compound & symmetry & system & method & remark & result \\
\hline
Zr$_6$AlO & R-3 & neutral oxygen vacancy (VO), 32-site supercell, all Δμ = 0 relative to the elemental phases & HSE06 & doubtful: it includes the strain energy of another functional's geometry & defect formation energy 5.8 eV \\
LaY2Ni9 & C2/m & Co substituting for Ni (site 3 of 3), 1 in 27 & HSE06 & - & spin polarization ratio near the Fermi energy 16.44 %; largest local magnetic moment (spin contribution) 1.915 Bohr magnetons \\
Ta$_3$Nb$_8$ & C2/m & - & r2SCAN+SOC & - & electronic DOS in a window of about ±0.4 eV centered on the Fermi energy 1.355 states/eV per atom \\
orthorhombic CaHfO3 & Pnma & neutral Ca-on-Hf antisite, 40-atom cell & HSE06 & - & calculated width of the largest electronic gap close to E$_F$ 5.481 eV; calculated energy separation between the highest filled and lowest empty states 0.000 eV; net μ$_{spin}$ per cell 2 Bohr magnetons; largest local magnetic moment (spin contribution) 0.332 Bohr magnetons \\
Rb$_2$LiCrI$_6$ & - & (10-10)-oriented slab, thickness t ≈ 14 Å (ordered-cell indices), Br substitution at the outermost I sites & PBEsol & - & IP 5.2 eV \\
MgIr2Zn6 & R-3m & (11-20) surface, 10.9 Å film & r²SCAN & - & WF 3.9 eV \\
BaBF5 & Pmn21 & (100) surface, 9.9 Å film & r²SCAN & - & electron affinity (EA) 0.8 eV \\
HfPdCu & I4mm & - & r²SCAN & - & enthalpy of formation -0.5 eV per atom \\
Y$_3$Pt$_2$Si$_3$ & Cmcm & - & optPBE-vdW & - & electronic DOS in a window of about ±0.4 eV centered on the Fermi energy 0.406 states/eV per atom \\
β-Ge3N4 & P63/m & Mn substituting for Ge, 1 in 18 & HSE06 & - & calculated width of the largest electronic gap close to E$_F$ 1.538 eV; calculated energy separation between the highest filled and lowest empty states 1.538 eV; net μ$_{spin}$ per cell 3 Bohr magnetons; largest local magnetic moment (spin contribution) 2.643 Bohr magnetons \\
La$_6$Ir$_2$PtNi & R3 & - & HISS & - & electronic DOS in a window of about ±0.4 eV centered on the Fermi energy 0.601 states/eV per atom \\
A15 Nb$_3$Bi & - & tin on the bismuth site (SnBi), 1 in every 8 substituted & PET-MAD-S 1.6 (machine-learned potential) & - & substitution energy E$_{sub}$ -0.8 eV \\
IrAsTe & P2$_1$/c & (100) facet, 12.4 Å thin film & HISS+SOC & - & calculated lowest direct band-gap energy E$_{dir}$ 1.376 eV \\
Co$_2$Zr$_3$Si$_4$ & C2/m & - & PBEsol & - & electronic DOS in a window of about ±0.4 eV centered on the Fermi energy 0.606 states/eV per atom \\
Ta$_3$Mo$_4$Cr & P4/mmm & (110) facet, 8.9 Å thin film & PBEsol & - & γ$_{surf}$ 2.9 J/m2 \\
Hf$_4$TaSb$_4$ & I4/m & - & LDA & - & electronic DOS in a window of about ±0.4 eV centered on the Fermi energy 0.766 states/eV per atom \\